Computed values

- the reaction Rh(cod)(Cp)* → Rh(Cp)* + cod* on Rh(111) precovered with 5.7 NH per nm², 1.57 nm² cell, cod: 1,5-cyclooctadiene: rev-vdW-DF2 (remark: DFT didn't follow the whole path) Rh-C separation at the saddle point for the dissociating bond 2.41 Å, abs(ν_imag) at the TS, rigid slab 42 cm-1, net atomic Bader charges summed over the adsorbate in the transition state 0.39 e, zero-point energy contribution to the forward activation barrier -0.05 eV
- transfer of the cyclo[CCHCHCHCH] ligand from adsorbed Rh(cyclo[CCHCHCHCH])(CO)2 to the Al/Rh-terminated RhAl(110) surface to leave adsorbed Rh(CO)2: rev-vdW-DF2 (remark: the barrier may be too low, as DFT didn't follow the whole path) Rh-C separation at the saddle point for the dissociating bond 3.01 Å, abs(ν_imag) at the TS, rigid slab 97 cm-1, net atomic Bader charges summed over the adsorbate in the transition state -1.74 e, zero-point energy contribution to the forward activation barrier -0.02 eV